Calculated properties

We ran PBEsol ΔSCF on r2SCAN+rVV10 geometries on a surface Hf atom (bonded to 4 O and 2 H, and to Si of the adsorbate; 0.8 Å below the adsorbate-free surface's top heavy atom) beside intact adsorbed trisilylamine on pristine monoclinic HfO2(001) (coverage 0.95 per nm²) (remark: its lab check passed, but had no case like this; the surface is metastable, as it has a lower form; its calibration, in a metal, may not carry over; at best metastable, as a reacted form is lower; a bond of the surface opens; less sure for a transition metal in a compound) and found that its core-level Hf 4f7/2 binding energy (from the vacuum level of the adsorbate-free surface, calibrated to one measured line) is 21.62 eV.